Simulation summary

With DFT (PBEsol), we obtain for Sr3MgSe4 (Pm-3m) (remark: doubtful: the cell and its end members may not have kept one structure) an energy of mixing from MgSe and SrSe in the Fm-3m structure of 98.29 meV/atom.